Calculated properties

At the MACE-MPA-0 (machine-learned potential) level, orthorhombic C7NV8W4Zr4 (#42) shows a volume per atom of 12.5 Å3/atom.
According to DFT (PBEsol), Hf5Ti3Zn2 (Amm2) has an E_f of -0.05 eV per atom.
According to hybrid DFT (HSE06), a film, in (110) orientation, of FePtSc2 (thickness of about 11 Å, with substitution of the outermost Fe by Ru) (remark: doubtful) has an average DOS within approximately ±0.2 eV of the Fermi level of 0.551 states/eV per atom.
At the DFT (r2SCAN) level, the point defect C_N (site 2 of 8) in rhombohedral InN2Sc (#160) (1 of 24 replaced) shows a cell parameter a of 3.252 Å, a c lattice constant of 63.17 Å, an average bond length at the dopant site (6 nearest neighbors) of 2.297 Å and an atomic volume change ΔΩ/Ω_0 of 0.516 %.
According to DFT (PBEsol), Br substituting for I (site 2 of 2) in GaI2 (C2) (1 in 16) has a ΔE_sub of -0.37 eV.
According to r²SCAN+SOC, the (010) orthorhombic BaCu2Ga5 surface (#71) (7.1 Å thick) has an average DOS within approximately ±0.2 eV of the Fermi level of 0.321 states/eV per atom.
According to r²SCAN+D3(BJ), a free-standing 2D crystal of monoclinic Mo2ReS4Se2 (#8) (1-layer slab) has an average DOS within approximately ±0.2 eV of the Fermi level of 0.503 states/eV per atom.
According to MACE-MPA-0 (machine-learned potential), HfZn3Ga3 (R-3m) has an incompressibility of 92 GPa.
At the TASK level, the (001) cotunnite Cl2Pb surface (#62) (19.9 Å thick) shows a calculated E_g^dir of 4.490 eV. As measured, bulk Cl2Pb (orthorhombic, Pnma) has a band gap of 4.86 eV (5 K, from n=1 and n=2 excitons, assumed hydrogenic, exciton series).
At the N12 level, the point defect Na_Ti in D019 InTi3 (1 of 18 replaced) shows a ΔE_sub of 2.09 eV.
According to DFT (LDA), the (101) surface of Zr4CoPd (P4/mcc) (4.1 Å film) has a work function of 3.18 eV.
At the DFT (r2SCAN) level, the point defect Ba_Sr (3-fold site) in orthorhombic InPd2Sr5 (#69) (1 of 20 replaced) shows a ΔE_sub of 0.10 eV.